DFT results

At the hybrid DFT (HSE06) level, a defect pair of Y replacing Hf and La replacing Hf in HfO2 (space group Pca21) shows a net spin moment (charge 0) of 0 μB and a net spin moment (charge -2) of 0 μB.